DFT results

Cu4BaAs2 [R-3m] was studied in DFT (r2SCAN), where its density equals 7.18 g/cm³, its energy above competing phases equals 47 meV/atom, its cohesive energy equals 3.73 eV/atom and its states at Fermi level equals 0.22 per eV per atom.

Within DFT (r2SCAN), Sn2Ca3O7 [Cmc2_1] is found to have a density of 4.99 g/cm³, an energy above competing phases of 25 meV/atom and a cohesive energy of 5.33 eV/atom.

Within r2SCAN+rVV10, gamma-indium(III) selenide [P6_1] is found to have a density of 5.35 g/cm³, an energy above competing phases of -21 meV/atom and a cohesive energy of 3.34 eV/atom. In the lab, In2Se3 (P63/mmc) shows a density of 5.67 g/cm³. In the lab, In2Se3 (phase not stated) shows a cohesive energy of 3.05 eV per atom (heats of formation).

Rb2Au4Cd5 [Fmmm] was studied in DFT (r2SCAN), where its density equals 8.33 g/cm³, its energy above competing phases equals 37 meV/atom, its cohesive energy equals 2.10 eV/atom and its states at Fermi level equals 0.27 per eV per atom.

CuK2P [Cmcm] was studied in DFT (r2SCAN), where its density equals 2.76 g/cm³, its energy above competing phases equals -28 meV/atom and its cohesive energy equals 2.68 eV/atom.

AgCdGaTe3 [C2221] was studied in r2SCAN+rVV10, where its density equals 5.90 g/cm³, its energy above competing phases equals 8 meV/atom and its cohesive energy equals 2.87 eV/atom.

In3Si23 [Pm-3n] was studied in DFT (r2SCAN), where its density equals 3.11 g/cm³, its energy above competing phases equals 126 meV/atom, its cohesive energy equals 4.28 eV/atom and its states at Fermi level equals 0.21 per eV per atom.

Pd3Al2 [I4/mmm] was studied in DFT (r2SCAN), where its density equals 8.67 g/cm³, its energy above competing phases equals 18 meV/atom, its cohesive energy equals 4.75 eV/atom and its states at Fermi level equals 0.30 per eV per atom.

Within DFT (r2SCAN), Ca3Ir2Ge3 [Cmcm] is found to have a density of 7.26 g/cm³, an energy above competing phases of 15 meV/atom, a cohesive energy of 4.75 eV/atom and a states at Fermi level of 0.41 per eV per atom.

Pb4As3 [R-3m] was studied in rev-vdW-DF2, where its density equals 8.68 g/cm³, its energy above competing phases equals 11 meV/atom and its states at Fermi level equals 0.35 per eV per atom.

TiTe5 [Cmcm] was studied in vdW-DF3-opt2, where its density equals 6.08 g/cm³, its energy above competing phases equals 9 meV/atom and its states at Fermi level equals 0.22 per eV per atom.

Ba5Bi3F [I4/mcm] was studied in r2SCAN+rVV10, where its density equals 6.27 g/cm³, its energy above competing phases equals -32 meV/atom and its cohesive energy equals 3.90 eV/atom.

W3B [Cmcm] was studied in DFT (r2SCAN), where its density equals 17.62 g/cm³, its energy above competing phases equals 77 meV/atom, its cohesive energy equals 7.65 eV/atom and its states at Fermi level equals 0.49 per eV per atom.

Within r2SCAN+rVV10, Au2BaSiSe4 [C222_1] is found to have a density of 6.83 g/cm³, an energy above competing phases of 17 meV/atom and a cohesive energy of 4.04 eV/atom.

strontium nitride iodide (Sr2NI) [R-3m] was studied in r2SCAN+rVV10, where its density equals 4.94 g/cm³, its energy above competing phases equals -81 meV/atom and its cohesive energy equals 3.88 eV/atom.

Pb9TiO11 [P4] was studied in r2SCAN+rVV10, where its density equals 9.11 g/cm³, its energy above competing phases equals 64 meV/atom and its cohesive energy equals 4.58 eV/atom.